methylated amorphous SiO2 with 2.8 Si-CH3/nm² and 1.4 OH/nm² (model of SiOCH), triisobutylaluminium adsorbed, 1.45 nm² periodic slab model | transition-state theory on ωB97M-V//r²SCAN+rVV10 (remark: not checked against measurements; crowded by its periodic images; one patch of a glass that a learned potential made; the slab may have a lower form) | Arrhenius parameter Ea of molecular desorption at 250 °C: 1.29 eV | log10 k_des (k_des in s⁻¹) for desorption of the intact molecule at 150 °C: 4.6 | log10 k_des (k_des in s⁻¹) for desorption of the intact molecule at 250 °C: 7.6 | log10 k_des (k_des in s⁻¹) for desorption of the intact molecule at 350 °C: 9.6 | log10 k_des (k_des in s⁻¹) for desorption of the intact molecule at 450 °C: 11.0